Simulation summary

| compound | case | functional | remark | nuclear quadrupole coupling constant C_Q of ⁷¹Ga [MHz] | EFG asymmetry parameter η |
|---|---|---|---|---|---|
| amorphous InGaZnO4 of low density (5.53 g/cm³) | Ga atom (bonded to 4 O; 3.91 Å from the defect) at interstitial H (charge +1; as a hydroxyl; nearest metals In at 2.6 Å, In at 2.6 Å, Ga at 2.8 Å, Zn at 3.1 Å and In at 3.1 Å) | r2SCAN | such values missed their lab check; a learned potential made the glass; includes a lasting rearrangement of the glass | -14.3 | 0.60 |